Computed values

At the r2SCAN+rVV10 level, Tl2Mg3Te4 (space group P4_2/nnm, no. 134) shows a ΔH_f of -0.7 eV atom⁻¹.
At the DFT-PBE level, CsHIF7 (space group Amm2, no. 38) shows a ΔH_f of -1.9 eV atom⁻¹.